* Pb$_{7}$S$_{3}$Se$_{3}$Te (P1), neutral Te self-interstitial, 28-atom cell, from the pure elements: PBEsol formation energy 2.25 eV
* SnZrNb2S8 (P3m1), neutral S-on-Sn antisite, 48-atom cell, from the pure elements: r2SCAN+D3(BJ)-ATM formation energy 3.04 eV